- TiTaC [R3m], Sn replacing Ta (site 1 of 2), 1 of 8 replaced: r2SCAN+rVV10 substitution energy 2.67 eV
- Pt9AgCu2 [P4/mmm], Pb substituting for Ag, 1 in 4: PBEsol substitution energy 0.01 eV
- Hf₄ZrS₅Se₅ [Cm], As replacing Se (site 5 of 5), 1 of 10 replaced: TM (remark: doubtful: it includes the strain energy of another functional's geometry) substitution energy 2.16 eV
- Mg₃ZnSi₂O₈ [P3̄m1], Ga replacing Si, 1 of 6 replaced: r²SCAN substitution energy 5.66 eV
- Ga₃AlN₄ [R3m], C replacing N (site 4 of 4), 1 of 16 replaced: LDA (remark: doubtful: it includes the strain energy of another functional's geometry) substitution energy 5.07 eV
- CoWP2 [P63/mmc], Cu substituting for Co, 1 in 8: r2SCAN-L (remark: doubtful: it includes the strain energy of another functional's geometry) substitution energy 1.17 eV
- ZrTiSe₄ [P2/m], Li replacing Ti, 1 of 4 replaced: r²SCAN (remark: doubtful: it includes the strain energy of another functional's geometry) substitution energy 3.62 eV
- Mg₂HfPd₉ [P4/mmm], In replacing Mg, 1 of 4 replaced: PET-MAD-S 1.6 (machine-learned potential) substitution energy -0.03 eV
- SrWO₄ [C2/c], Ga replacing W, 1 of 4 replaced: PBEsol (remark: doubtful: it relaxed to a cell whose proportions differ from the given one's by over 8%) substitution energy 9.15 eV
- Ag₄Sn₂Se₅ [C2/m], Bi replacing Sn, 1 of 6 replaced: r2SCAN-L (remark: doubtful: it includes the strain energy of another functional's geometry) substitution energy -0.08 eV
- YMnGeO₅ [P1̄], Sb replacing Ge, 1 of 4 replaced: HSE06 (remark: doubtful: two programs disagree under PBEsol) substitution energy 2.26 eV
- MoNi2Si3 [R3m], Sb substituting for Si (site 2 of 3), 1 in 12: PBEsol substitution energy 1.47 eV